Calculations on an isolated sheet of 3R-MoS2 (N = 3 layers) with PET-MAD-S 1.6+D3(BJ) (machine-learned potential) yield an energy of cleavage of 0.51 J/m².

With rVV10, we obtain for an isolated sheet of PtSnSe4 (P2/m) (N = 2 layers) an energy of cleavage of 0.47 J/m².

With r2SCAN+rVV10, we obtain for an isolated sheet of CrSiTe3 (R-3) (N = 2 layers) an energy of cleavage of 0.29 J/m².

Calculations on an isolated sheet of InS (P63/mmc) (1-layer slab) with PBE+D3(BJ) yield an energy of cleavage of 0.29 J/m².

Calculations on an isolated sheet of ordered MoS1.5Se0.5 (Cm) (N = 2 layers) with PET-OMat-S+D3(BJ) (machine-learned potential) yield an energy of cleavage of 0.52 J/m².

Calculations on an isolated sheet of ordered W0.5Mo0.5S2 (C2/m) (N = 2 layers) with PET-OMAD-S+D3(BJ) (machine-learned potential) yield an energy of cleavage of 0.94 J/m².

With PBE+D3(BJ), we obtain for an isolated sheet of ordered InSe0.5S0.5 (R3m) (1-layer slab) an energy of cleavage of 0.30 J/m².

With rev-vdW-DF2, we obtain for an isolated sheet of ordered GeS0.5Se0.5 (Pmc21) (N = 4 layers) an energy of cleavage of 0.52 J/m².

Calculations on an isolated sheet of WNbTe4 (Cm) (1-layer slab) with DFT (LDA) yield an energy of cleavage of 0.43 J/m².

Calculations on an isolated sheet of TlLuAsCl (R3m) (N = 4 layers) with SevenNet-0+D3(BJ) (machine-learned potential) yield an energy of cleavage of 0.30 J/m².

With MACE-MPA-0+D3(BJ) (machine-learned potential), we obtain for an isolated sheet of 2H-SnS2 (P-3m1) (N = 2 layers) an energy of cleavage of 0.33 J/m².

With rev-vdW-DF2, we obtain for an isolated sheet of alpha-GeSe (1-layer slab) an energy of cleavage of 0.48 J/m².

With PBE+D3(BJ), we obtain for an isolated sheet of NiTa2Se5 (Cmcm) (N = 2 layers) an energy of cleavage of 0.52 J/m².

Calculations on an isolated sheet of ordered GaTe0.5Se0.5 (R3m) (N = 2 layers) with PET-MAD-S 1.6+D3(BJ) (machine-learned potential) yield an energy of cleavage of 0.30 J/m².

With rev-vdW-DF2, we obtain for an isolated sheet of GeC (P63/mmc) (N = 4 layers) an energy of cleavage of 0.33 J/m².

With PBE+D3(BJ), we obtain for an isolated sheet of PtS2 (P-3m1) (N = 4 layers) an energy of cleavage of 0.62 J/m².

With PBE+D3(BJ), we obtain for a sheet of Bi2Te3 (R-3m) (2 layers) an energy of cleavage of 0.46 J/m².

Calculations on an isolated sheet of SnZrS4 (P2/m) (1-layer slab) with MACE-MPA-0+D3(BJ) (machine-learned potential) yield an energy of cleavage of 0.45 J/m².

With rVV10, we obtain for an isolated sheet of Cr2VSe2Te4 (C2/m) (N = 2 layers) an energy of cleavage of 0.55 J/m².

Calculations on an isolated sheet of SnTaS4 (P2/m) (N = 2 layers) with PBE+D3(BJ) yield an energy of cleavage of 0.44 J/m².

Calculations on an isolated sheet of Sn3CuO4 (I4mm) (1-layer slab) with rev-vdW-DF2 yield an energy of cleavage of 0.32 J/m².

With rVV10, we obtain for a sheet of GeSb2Se2Te2 (R3m) (1 layer) an energy of cleavage of 0.57 J/m².

With PBE+D3(BJ), we obtain for an isolated sheet of MoTaSe4 (C2/m) (1-layer slab) an energy of cleavage of 0.60 J/m².

With PBE+D3(BJ), we obtain for a sheet of NbWSe4 (C2/m) (1 layer) an energy of cleavage of 0.61 J/m².